First-principles data

| crystal | space group | case | theory | remark | result |
|---|---|---|---|---|---|
| 4H-SiC | P6$_3$mc, #186 | defect pair of an interstitial hydrogen atom and a silicon-on-carbon antisite (H$_\text{i}$–Si$_\text{C}$), 4H polytype, charge -1, Cs symmetry, local vibrational mode: the 2nd highest of 3 | r²SCAN | - | proportion of the vibrational mode's kinetic energy localised on the hydrogen of the defect 0.94; polar angle θ of the displacement relative to c (defect H) 90 deg |
| ZnGaInO$_4$ | P2/m, #10 | defect pair of an oxygen interstitial and substitutional aluminum on the zinc site (O$_\text{i}$–Al$_\text{Zn}$), Ga and Zn ordered in rows, charge -1, C1 symmetry, local vibrational mode: the 2nd highest of 5 found about its light atoms | r²SCAN | further local modes may be missing | mode kinetic energy fraction on O at 1.78 Å from the defect's Al 0.61; proportion of the vibrational mode's kinetic energy localised on the oxygen of the defect 0.11; proportion of the vibrational mode's kinetic energy localised on the aluminum of the defect 0.07; normalised kinetic energy distribution (KED) weight of the O atom contributing more to the mode out of 2 nearby 0.07; mode kinetic energy fraction on O at 1.89 Å from the defect's Al 0.04; squared amplitude of the normalized mass-weighted eigenvector on a nearby O atom (smaller value of 2 such atoms) 0.02 |
| m-HfO$_2$ | - | oxygen interstitial (O$_\text{i}$), charge 0, at a 3-fold site of O, C1 symmetry, local vibrational mode: the only one, mainly a stretch of O-O | r²SCAN | - | fractional contribution to the kinetic energy of the mode from one oxygen atom located 1.48 Å from the defect oxygen 0.51; proportion of the vibrational mode's kinetic energy localised on the oxygen of the defect 0.49 |
| 2H-MoS$_2$ | - | defect pair of an interstitial hydrogen atom and substitutional chlorine on the sulfur site (H$_\text{i}$–Cl$_\text{S}$), 2H polytype, at the measured lattice, charge 0, Cs symmetry, local vibrational mode: the 4th highest of 5, mostly of atoms other than the defect's H, in a phonon gap | r²SCAN | - | fraction of the mode's kinetic energy on a Cl atom 1.86 Å from the defect's H atom 0.60; fraction of the mode's kinetic energy on a nearby Mo atom 0.07; fraction of the mode's kinetic energy on a Mo atom 1.62 Å from the defect's H atom 0.05 |